{"compound": "NbTa3SeS11", "space_group": "Pm", "method": "rev-vdW-DF2", "calculated band-gap energy [eV]": 0.00}